Simulation summary

Crystal; System; Theory; WBI(Al–F, forming)
first transition state (TS1) for HF2⁻ attack on Al(OH)2(H2O)-NHAl(OH)2(H2O) (a cluster representing AlN) leading to Al–N bond rupture in water; "3 further explicit waters, etchant at 1 mol/L, a path on which the metal first binds the new group; at this point: Al-F forms"; ωB97M-V/SMD//B3LYP-D4; 0.15